Ga3Al3P4N2 (P3m1, No. 156), (11-20) biaxial strain, ε = -1.2% by DFT-PBEsol -> elastic strain energy 3.249 meV/atom, avg. in-plane stress (+ = tension) -2.660 GPa
V7Cu (I4/mmm, No. 139) by DFT-PBEsol -> softest optical mode frequency at q = 0 (negative if unstable) 158.5 cm-1